1. MoO3-II, at a temperature of 300 K: r2SCAN+rVV10 Λ_median of heat-carrying phonons 17 nm, median phonon group velocity (heat-carrying modes) 3.3 km/s, median relaxation time τ of the heat carriers 5.7 ps
2. GaCdSbTe [No. 160], at a temperature of 300 K: r2SCAN+rVV10 Λ_median of heat-carrying phonons 53 nm, median phonon group velocity (heat-carrying modes) 1.8 km/s, median relaxation time τ of the heat carriers 31 ps